First-principles data

NaLi5F6 [C2/m, no. 12] | DFT (r2SCAN) | distance to the convex hull 31 meV per atom | cohesion energy 4.29 eV/atom | D_calc 2.73 g/cm³
Bi6CrO12 [R-3, no. 148] | r2SCAN+SOC | spin-orbit-induced spin splitting in the valence band 0.00 meV | spin-splitting parameter α of the valence band 0.00 eV Å | magnitude of the conduction-band spin splitting 0.00 meV | conduction-band spin-splitting coefficient α 0.00 eV Å
Rh2VAl [I4/mmm] | DFT (r2SCAN) | μ_0M 0.23 T | spin polarisation at the Fermi level 41 %
SrMn2O6 [P-31m] | r2SCAN+U | m(Mn) 2.31 Bohr magnetons | m(O) -0.20 Bohr magnetons